DFT results

V_O–H complex near the a-La2O3/a-SiO2 interface, 1.8 Å into the a-La2O3 from interface 1 by HISS (remark: one site in one model; the passivant doesn't stay bonded at the defect; includes a wider rearrangement of the stack; an unsure charge correction; the same calculation in HSE06 missed its lab check) => (+3/+1) charge transition level above the a-La2O3 VBM 3.68 eV